CAl$_4$Cl$_6$O (space group No. 160) by rVV10 → lowest ω$_{opt}$(Γ) (< 0 if imaginary) -87.17 cm⁻¹
TaCaN$_2$ (space group No. 141) by PET-OMAD-S (machine-learned potential) → lowest ω$_{opt}$(Γ) (< 0 if imaginary) 81.48 cm⁻¹
Si3Ge5 (space group P-43m) by r2SCAN → lowest ω$_{opt}$(Γ) (< 0 if imaginary) 94.92 cm⁻¹
ScLuSb (space group No. 139) by r2SCAN → lowest ω$_{opt}$(Γ) (< 0 if imaginary) 68.48 cm⁻¹
rock-salt TlCl, +2% biaxial strain in the (110) plane by PET-OMat-S (machine-learned potential) → lowest ω$_{opt}$(Γ) (< 0 if imaginary) 44.39 cm⁻¹
Mn$_6$SSe$_4$Te (space group No. 156) by MACE-MPA-0 (machine-learned potential) → lowest ω$_{opt}$(Γ) (< 0 if imaginary) 25.44 cm⁻¹
PbLaPSe (space group R3m) by MACE-MPA-0+D3(BJ) (machine-learned potential) → lowest ω$_{opt}$(Γ) (< 0 if imaginary) 50.54 cm⁻¹
IrCo6 (space group R-3m) by SevenNet-l3i5 (machine-learned potential) → lowest ω$_{opt}$(Γ) (< 0 if imaginary) 51.78 cm⁻¹
NbPSe (space group No. 129) by PET-OMat-S (machine-learned potential) → lowest ω$_{opt}$(Γ) (< 0 if imaginary) 68.96 cm⁻¹
Au$_6$MnTa (space group No. 12) by PBEsol → lowest ω$_{opt}$(Γ) (< 0 if imaginary) 55.46 cm⁻¹
RhYC (space group No. 131) by PET-OMat-S (machine-learned potential) → lowest ω$_{opt}$(Γ) (< 0 if imaginary) 66.98 cm⁻¹
Al$_5$CoGd (space group No. 123) by PET-OMat-S (machine-learned potential) → lowest ω$_{opt}$(Γ) (< 0 if imaginary) 145.4 cm⁻¹
Ta$_7$CaO$_9$ (space group No. 123) by MACE-MPA-0 (machine-learned potential) → lowest ω$_{opt}$(Γ) (< 0 if imaginary) -145.9 cm⁻¹
SrAg2S2 (space group I4/mmm) by r2SCAN → lowest ω$_{opt}$(Γ) (< 0 if imaginary) 32.04 cm⁻¹
SnWBa$_4$O$_8$ (space group No. 123) by MACE-MPA-0 (machine-learned potential) → lowest ω$_{opt}$(Γ) (< 0 if imaginary) 46.87 cm⁻¹
C$_{18}$H$_{10}$Cl$_2$ (space group No. 2), at 2 GPa by r2SCAN+D3(BJ) → lowest ω$_{opt}$(Γ) (< 0 if imaginary) 30.67 cm⁻¹